First-principles data

PBEsol predicts that ZrMoSn2S8 (space group C2/m, monoclinic) has an average DOS within approximately ±0.4 eV of the Fermi level of 0.455 states/eV per atom.
rVV10 predicts that TaNbVWTe8 (space group Cm, monoclinic) (under biaxial strain of +4.5% in the (100) plane) has an average DOS within approximately ±0.4 eV of the Fermi level of 0.640 states/eV per atom, a degree of spin polarisation around EF of -8.37 %, a maximum site-projected spin moment of 1.405 μB, a total energy per atom referenced to zero strain of 36.17 meV per atom and a mean in-plane stress σ∥ (positive = tensile) of 4.478 GPa.
BLYP gives Pd3NiAu2 (space group P4/mmm, tetragonal) (ISPIN = 1) an average DOS within approximately ±0.4 eV of the Fermi level of 1.230 states/eV per atom.
BEEF-vdW gives La4Ni8AgPdSb6 (space group I-42m, tetragonal) an average DOS within approximately ±0.4 eV of the Fermi level of 0.628 states/eV per atom.
r²SCAN gives Cu3Bi (space group R-3m) an average DOS within approximately ±0.4 eV of the Fermi level of 0.323 states/eV per atom and a relative energy vs. the P63/mmc polymorph of -2.96 meV per atom.
PBEsol gives Fe2NiB (space group I-4, tetragonal) (ε_[100] = +1.5%, uniaxial) an average DOS within approximately ±0.4 eV of the Fermi level of 0.931 states/eV per atom, a degree of spin polarisation around EF of -17.07 %, a maximum site-projected spin moment of 1.877 μB, a total energy per atom referenced to zero strain of 0.558 meV per atom and a tension-positive uniaxial stress of 1.398 GPa.
r²SCAN gives ordered Hf1.5Zr0.5C (space group R-3m, rhombohedral) an average DOS within approximately ±0.4 eV of the Fermi level of 0.528 states/eV per atom.
PBEsol predicts that FeO2Br (space group C2/m) has an average DOS within approximately ±0.4 eV of the Fermi level of 0.857 states/eV per atom and a maximum site-projected spin moment of 3.638 μB.
r2SCAN+D3(BJ) predicts that Pt2Re2Se5Te3 (space group P3m1, trigonal) has an average DOS within approximately ±0.4 eV of the Fermi level of 0.524 states/eV per atom and a degree of spin polarisation around EF of 18.23 %.
rev-vdW-DF2 predicts that V2W2S7Te (space group P3m1) (on the lattice of Nb2W2S7Te) has an average DOS within approximately ±0.4 eV of the Fermi level of 0.317 states/eV per atom, a degree of spin polarisation around EF of -23.74 % and a maximum site-projected spin moment of 0.762 μB.
optB88-vdW gives Ta3WAl12 (space group Immm, orthorhombic) an average DOS within approximately ±0.4 eV of the Fermi level of 0.280 states/eV per atom.
HSE06 gives CaGaSn (space group P6_3/mmc, hexagonal) (at a pressure of 3 GPa) an average DOS within approximately ±0.4 eV of the Fermi level of 0.111 states/eV per atom.